Simulation summary

AlGaInSb$_{3}$ (space group No. 44), (100) biaxial strain, ε = -1% by PET-OMat-S (machine-learned potential) → volume 31.7 A^3/atom